DFT results

PBEsol gives Cd3HgSe4(010) surface (Pmn2_1, no. 31) (film thickness 14.9 Å) an ionization potential of 5.60 eV.

TASK predicts that BaHOCl(010) surface (Pnma, no. 62) (film thickness 9.5 Å) has an ionization potential of 5.84 eV.

PBEsol+U gives MgCu2SiSe3Te(010) surface (Cm, no. 8) (film thickness 16.3 Å) an ionization potential of 5.64 eV.

r²SCAN gives InAl2As2Sb(100) surface (I-4m2, no. 119) (film thickness 8.5 Å) an ionization potential of 5.14 eV.

optPBE-vdW gives a (010)-oriented slab of SrTa2O6 (~8 Å thick, indexed on the ordered crystal's axes) an ionization potential of 6.62 eV.

rev-vdW-DF2 predicts that ThCr2Si2-type BaRu2As2(101) surface (film thickness 3.9 Å) has an ionization potential of 4.34 eV.

HSE12s gives Hg substituting for Au in a sheet of SnAu2F8 (1 in 6) an ionization potential of 9.91 eV.

EV93 predicts that Cs2Cd2OSe2(010) surface (C2/m, no. 12) (film thickness 8.7 Å) has an ionization potential of 3.95 eV.

PBEsol predicts that a 2D slab of Hf2TiSe6 has an ionization potential of 5.55 eV.

PBEsol+D3(BJ) gives Cs2SbOF5(100) surface (I4mm, no. 107) (film thickness 12.6 Å) an ionization potential of 5.72 eV.

HSE06 predicts that a neutral Ca vacancy in a sheet of Ca2PbBr6 (27-atom cell) has an ionization potential of 7.69 eV.

LDA gives CaHOF(100) surface (Pmn2_1, no. 31) (film thickness 10.6 Å) an ionization potential of 6.10 eV.

r2SCAN+rVV10 predicts that MgPb2SnSe4(010) surface (C2/m, no. 12) (film thickness 10.4 Å) has an ionization potential of 4.49 eV.

PBEsol predicts that a sheet of Hf2Sn2PtSe10 has an ionization potential of 5.60 eV.

PBEsol predicts that Pb2HfRuO6(100) surface (I4/m, no. 87) (film thickness 5.6 Å) has an ionization potential of 4.59 eV.

HSE12s predicts that trigonal Na3InCl6(0001) surface (P-31c, no. 163) (film thickness 18.5 Å) has an ionization potential of 9.40 eV.